zincblende cadmium telluride, Sb incorporated on the Cd sublattice, charge +1, atom: Te with 3 Cd at 2.89 Å and 1 Sb at 2.97 Å, 3.0 Å from the defect / r2SCAN / ground-state q_Bader(Te): -0.54 e / defect-induced change in the Bader charge on tellurium: 0.06 e